GGA-PBE gives rutile (titanium(IV) oxide) (at 4.5 GPa) (remark: doubtful) a lowest ω_opt(Γ) (< 0 if imaginary) of 80.47 cm-1. SevenNet-0 (machine-learned potential) gives GaAl2AsSb2 (P3m1) (-2.25% biaxial strain in the (0001) plane, other dimensions held) a lowest ω_opt(Γ) (< 0 if imaginary) of 38.61 cm-1. r²SCAN predicts that the sodium tin phosphide NaSnP (P63mc) has a lowest ω_opt(Γ) (< 0 if imaginary) of 36.65 cm-1, a mean high-frequency relative permittivity of 8.976 and a polarization-averaged long-wavelength refractive index of 2.996. PET-MAD-S 1.6 (machine-learned potential) gives cubic indium monophosphide (F-43m) (+3.6% shear strain between [110] and [001]) a lowest ω_opt(Γ) (< 0 if imaginary) of 288.1 cm-1. MACE-MPA-0 (machine-learned potential) gives ordered RbCl0.8I0.2 (P4/mmm) a lowest ω_opt(Γ) (< 0 if imaginary) of -56.25 cm-1. GGA-PBEsol predicts that tetragonal BaTiO3 (P4mm) has a lowest ω_opt(Γ) (< 0 if imaginary) of -117.3 cm-1, a mean high-frequency relative permittivity of 6.207, a polarization-averaged long-wavelength refractive index of 2.491 and a birefringence (n_e − n_o) of -0.160. In the lab, it shows an electronic permittivity of 5.76 (approximate, square of visible refractive index 2.4), a refractive index of 2.4 (average index) and a size of the birefringence of 0.097 (single crystal, at 450 nm). PW91 gives hcp palladium (P63/mmc) a lowest ω_opt(Γ) (< 0 if imaginary) of 63.29 cm-1. PET-OMat-S (machine-learned potential) predicts that In2Ag3Bi2 intermetallic (C2/m) has a lowest ω_opt(Γ) (< 0 if imaginary) of 24.06 cm-1. GGA-PBEsol gives PbCdSeTe (R3m) a lowest ω_opt(Γ) (< 0 if imaginary) of 56.81 cm-1. PET-OMat-S (machine-learned potential) gives ZrCuAl2 intermetallic (P4/nmm) a lowest ω_opt(Γ) (< 0 if imaginary) of 120.0 cm-1. GGA-PBEsol predicts that CaZn2P2 (P-3m1) (+3% biaxial strain in the (10-10) plane) has a lowest ω_opt(Γ) (< 0 if imaginary) of 82.21 cm-1. GGA-PBEsol gives Ba2ZrSnO6 (Fm-3m) a lowest ω_opt(Γ) (< 0 if imaginary) of 45.14 cm-1. Tersoff (force field) predicts that ordered Ge0.625Si0.375 (P3m1) (at 2 GPa) has a lowest ω_opt(Γ) (< 0 if imaginary) of 79.05 cm-1. GFN1-xTB (tight binding) predicts that fluorite-type nickel disilicide (at 8 GPa) has a lowest ω_opt(Γ) (< 0 if imaginary) of 213.8 cm-1. r²SCAN predicts that the indium gallium phosphide In2GaP3 (I-4m2) (-3% biaxial strain in the (001) plane) has a lowest ω_opt(Γ) (< 0 if imaginary) of 64.23 cm-1. GGA-PBEsol gives Mg4As2Te (P-6m2) a lowest ω_opt(Γ) (< 0 if imaginary) of -128.1 cm-1. GGA-PBE gives ordered Ga0.6Al0.4As0.6Sb0.4 (I-4m2) (at 3 GPa) a lowest ω_opt(Γ) (< 0 if imaginary) of 47.24 cm-1. GGA-PBE predicts that Ta2O5 (Cmmm) (-1.5% uniaxial strain along [100]) has a lowest ω_opt(Γ) (< 0 if imaginary) of -30.56 cm-1. GGA-PBE predicts that gallium(III) antimonide-I (+3% uniaxial strain along [111]) has a lowest ω_opt(Γ) (< 0 if imaginary) of 201.9 cm-1. SevenNet-l3i5 (machine-learned potential) predicts that In2GaPAs2 (Cm) (+2% biaxial strain in the (001) plane, other dimensions held) has a lowest ω_opt(Γ) (< 0 if imaginary) of 67.73 cm-1. LDA gives ordered In0.5Ga0.5Sb (P3m1) a lowest ω_opt(Γ) (< 0 if imaginary) of 32.11 cm-1. LDA predicts that MoSSe (P3m1) has a lowest ω_opt(Γ) (< 0 if imaginary) of 163.7 cm-1. SevenNet-0 (machine-learned potential) gives Ag2CuIn3Sn2 (Pm) (remark: doubtful: it relaxed to a cell whose proportions differ from the given one's by over 8%) a lowest ω_opt(Γ) (< 0 if imaginary) of 30.01 cm-1. GFN1-xTB (tight binding) predicts that the indium scandium nitride In5ScN6 (Cm) has a lowest ω_opt(Γ) (< 0 if imaginary) of 60.02 cm-1. MACE-MPA-0 (machine-learned potential) predicts that the indium gallium aluminum antimonide In2GaAl3Sb6 (Cm) has a lowest ω_opt(Γ) (< 0 if imaginary) of 39.25 cm-1. GGA-PBEsol predicts that ordered KTa0.5Nb0.5O3 (P4/mmm) has a lowest ω_opt(Γ) (< 0 if imaginary) of -166.9 cm-1. GGA-PBEsol predicts that LiNbO3-type manganese metastannate has a lowest ω_opt(Γ) (< 0 if imaginary) of 113.2 cm-1. GGA-PBEsol gives ordered Sn0.5Si0.5O2 (Cmmm) a lowest ω_opt(Γ) (< 0 if imaginary) of 135.0 cm-1. PET-OMat-S (machine-learned potential) gives γ-molybdenum monocarbide (P-6m2) (at 9 GPa) a lowest ω_opt(Γ) (< 0 if imaginary) of 577.8 cm-1. PET-OMAD-S (machine-learned potential) gives the hafnium zirconium nitride Hf2ZrN2 (R-3m) a lowest ω_opt(Γ) (< 0 if imaginary) of 86.22 cm-1. GGA-PBEsol gives L10 NiFe (P4/mmm) (+1% biaxial strain in the (001) plane) a lowest ω_opt(Γ) (< 0 if imaginary) of 213.7 cm-1. GGA-PBEsol gives Mg2PdZn intermetallic (P4/mmm) (+0.5% uniaxial strain along [001]) a lowest ω_opt(Γ) (< 0 if imaginary) of 98.05 cm-1.